First-principles data

When a surface Ru atom (bonded to 6 Al and 4 Ru, and to Al of the adsorbate; level with the adsorbate-free surface's top heavy atom) beside reacted AlMe2Cl (split into C2H6Al (on Ru) and Cl (on Al and Ru)) on clean RuAl(110) surface (coverage 1.00 per nm²) is calculated with r2SCAN ΔSCF on r2SCAN+rVV10 geometries (remark: its lab check passed, but had no case like this; its calibration, in a metal, may not carry over; other products may be lower), the core-level Ru 3d5/2 binding energy (from the Fermi level, calibrated to one measured line) is 278.64 eV.
When a surface Ru atom (bonded to H and 9 Ru, and to Si of the adsorbate; 1.2 Å below the adsorbate-free surface's top heavy atom) beside reacted SiH3(NMe2) (split into C2H7NSi (on Ru) and 2 × H (on Ru)) on 0.25 ML O(hcp)/Ru(0001)-(2×2) (coverage 0.99 per nm²) is calculated with r2SCAN ΔSCF on r2SCAN+rVV10 geometries (remark: its lab check passed, but had no case like this; other products may be lower), the core-level Ru 3d5/2 binding energy (from the Fermi level, calibrated to one measured line) is 279.70 eV, the core-level Ru 3d5/2 binding-energy shift (relative to the substrate's own line) is -0.30 eV, the initial-state part of the Ru 3d5/2 shift (relative to the substrate's own line) is -0.40 eV and the final-state (screening) part of the Ru 3d5/2 shift (relative to the substrate's own line) is 0.10 eV.